Calculated properties

r2SCAN run on Ti6Al2C, (111) thin film, ~14 Å thick, indexed on the ordered crystal's axes, outermost Al replaced by In finished: computed bandgap = 0.00 eV
SCAN+rVV10 run on Ge8SnSe7 (P1), far pair (remark: doubtful: it includes the strain energy of another functional's geometry) finished: E(pair) − E(isolated defects) = -0.239 eV
HSE06 run on LiYW2O8 (P2/c), neutral oxygen vacancy (site 4 of 4), 48-atom supercell, elemental reference states (remark: doubtful: it includes the strain energy of another functional's geometry) finished: E_f = 5.00 eV
rMS-RPBEl run on Heusler ScPd2Pb, neutral lead antisite on the scandium site, calculated in a cell of 32 atoms finished: density of states within about 0.4 eV of the Fermi energy = 0.454 states/eV per atom
r2SCAN run on Sr2Pt2Al3 (C2/m), (001) surface plane, 6.5 Å thick film (remark: doubtful) finished: density of states within about 0.2 eV of the Fermi energy = 0.749 states/eV per atom
rev-vdW-DF2 run on Cs3KNa4Se2Te2 (I4mm) finished: computed bandgap = 1.97 eV
r²SCAN+rVV10 run on stannite Cu2HgSiTe4 (I-42m), lead on the mercury site, 1/4 substitution finished: total spin magnetic moment of the cell = 0.000 Bohr magnetons, max. atomic spin moment ms = 0.000 Bohr magnetons
PBEsol run on ScPtPdZn (I-4m2) finished: density of states within about 0.4 eV of the Fermi energy = 0.382 states/eV per atom
PBEsol run on Zn3PBrI2 (Pm), neutral iodine vacancy (3-fold site), calculated in a cell of 28 atoms finished: total spin magnetic moment of the cell = 1 Bohr magnetons, max. atomic spin moment ms = 0.088 Bohr magnetons
PBEsol run on Sc2IrPt (Cmmm), neutral platinum vacancy, calculated in a cell of 32 atoms finished: density of states within about 0.4 eV of the Fermi energy = 0.488 states/eV per atom
WC run on BeZnTe2 (Cm) finished: computed min. direct gap = 2.034 eV
SevenNet-0 (machine-learned potential) run on In2GaAlO6 (R-3) finished: arithmetic mean of the Voigt and Reuss shear moduli = 73.18 GPa, Hill-averaged Young's modulus = 186.5 GPa, elastic stiffness coefficient c11 = 303.4 GPa, elastic stiffness coefficient c12 = 135.7 GPa, elastic stiffness coefficient c13 = 63.02 GPa, elastic stiffness coefficient c33 = 179.8 GPa
r2SCAN run on Bi2Pt2O7 pyrochlore, chromium on the platinum site, 1/8 substitution finished: energy of substitution = -4.27 eV
HSE06 run on mitrofanovite Pt3Te4 (R-3m), Re substituting for Pt (next to 3 Pt and 3 Te), 1 in 12 finished: density of states within about 0.4 eV of the Fermi energy = 0.270 states/eV per atom
r²SCAN-L run on V6MoFe (P4/mmm), neutral V vacancy (site 1 of 3), 32-atom cell finished: density of states within about 0.4 eV of the Fermi energy = 1.044 states/eV per atom
PBEsol run on Pd5PtGe3 (Amm2) finished: longitudinal sound velocity vl (polycrystalline) = 4.599 km/s, vt (polycrystal) = 2.002 km/s, elastic Debye temperature θD = 274.0 K